Computed values

Task: estimate the HSE06 (relaxed in HSE06) + transition-state theory with r2SCAN prefactors result for oxygen vacancy (V_O) in amorphous indium gallium oxide with In:Ga = 1:2 (sample average) (remark: a learned potential made the glass; not checked against measurements).
Answer: common logarithm of the defect's effective diffusion coefficient in cm² s⁻¹, 100 °C, EF = EC, trapping at charge 0 included -21.1, common logarithm of the defect's effective diffusion coefficient in cm² s⁻¹, 200 °C, EF = EC, trapping at charge 0 included -16.8, common logarithm of the defect's effective diffusion coefficient in cm² s⁻¹, 300 °C, EF = EC, trapping at charge 0 included -14.1 and common logarithm of the defect's effective diffusion coefficient in cm² s⁻¹, 400 °C, EF = EC, trapping at charge 0 included -12.2

Task: estimate the r2SCAN + transition-state theory result for interstitial hydrogen in amorphous indium gallium oxide (In:Ga = 2:1) (sample average) (remark: a learned potential made the glass; the activation energy is too high, to judge by measurements).
Answer: common logarithm of the defect's effective diffusion coefficient in cm² s⁻¹, 100 °C, EF = EC, trapping at charge -1 included -19.0, common logarithm of the defect's effective diffusion coefficient in cm² s⁻¹, 200 °C, EF = EC, trapping at charge -1 included -15.3, common logarithm of the defect's effective diffusion coefficient in cm² s⁻¹, 300 °C, EF = EC, trapping at charge -1 included -12.9 and common logarithm of the defect's effective diffusion coefficient in cm² s⁻¹, 400 °C, EF = EC, trapping at charge -1 included -11.2

Task: estimate the HSE06 + transition-state theory with r2SCAN prefactors result for oxygen vacancy (V_O) in amorphous gallium zinc oxide with Ga:Zn = 5:1 (S8 (174-atom structural model)) (remark: a learned potential made the glass; not checked against measurements).
Answer: log₁₀(D / cm² s⁻¹) in charge state +2 at 100 °C -26.6, log₁₀(D / cm² s⁻¹) in charge state +2 at 200 °C -21.2, log₁₀(D / cm² s⁻¹) in charge state +2 at 300 °C -17.7 and log₁₀(D / cm² s⁻¹) in charge state +2 at 400 °C -15.3

Task: estimate the DD-PBE0 + transition-state theory with r2SCAN prefactors result for interstitial hydrogen in amorphous indium gallium zinc oxide (In:Ga:Zn = 1:2:1) (S6 (171-atom structural model)) (remark: a learned potential made the glass; the activation energy is too high, to judge by measurements).
Answer: log₁₀(D / cm² s⁻¹) in charge state +1 at 100 °C -18.3, log₁₀(D / cm² s⁻¹) in charge state +1 at 200 °C -14.8, log₁₀(D / cm² s⁻¹) in charge state +1 at 300 °C -12.5 and log₁₀(D / cm² s⁻¹) in charge state +1 at 400 °C -10.9